DFT results

formula & space group & functional & theoretical bandgap energy [eV] \\
\hline
Mg₃LuTe₄ & Cmmm & r²SCAN & 0.00 \\